Q: What does r2SCAN give for a Ge dangling bond (Ge_3≡Ge•) with added H near the GeO$_{2}$/Ge(001) interface (at a depth of 0.8 Å in the Ge from interface 1) (remark: one site in one model; a lower structure may be missing; not checked against measurements)?
A: The energy change on passivation, with atoms exchanged with H$_{2}$ molecules and the Fermi level at the centre of the germanium band gap (negative if energy is released) is -0.44 eV.

Q: What does HISS give for O vacancy decorated with 2 H atoms near the (001) interface of monoclinic HfO$_{2}$ on amorphous SiO$_{2}$ (at a depth of 6.2 Å in amorphous SiO$_{2}$ from interface 1) (remark: one site in one model; includes a wider rearrangement of the stack; the passivant doesn't stay bonded at the defect; an unsure charge correction; not checked against measurements)?
A: The passivation reaction energy (negative if exothermic) exchanging atoms with H2 molecules (Fermi level at mid-gap of monoclinic HfO2) is -0.18 eV.